Computed values

At the ωB97M-V//ωB97X-D3(BJ) level, gaseous Y(SH)2 (name: bis(sulfanyl)yttrium) shows a Y 5s share of the orbital emptied by vertical ionization of 57 %, a Y 4d share of the orbital emptied by vertical ionization of 25 %, a share of the orbital emptied by vertical ionization that lies outside the free atoms' occupied shells of 14 % and a root-mean-square radius of the orbital emptied by vertical ionization of 2.0 Å.